Simulation summary

Ru2WVO8 (space group Cmmm) by SevenNet-l3i5 (machine-learned potential) (remark: without LO-TO splitting) => top optical phonon 757 cm⁻¹
InGaSbCl (space group P3m1), under an applied pressure of 2 GPa by LDA+SOC => calculated band gap 0.0 eV
InGaAsP (space group Cm), under biaxial strain of -3% in the (010) plane by DFT (PBEsol) => volume 23 Å³ per atom
HfSnSSe3 (space group P3m1) by PET-OMAD-S+D3(BJ) (machine-learned potential) => volume 23 Å³ per atom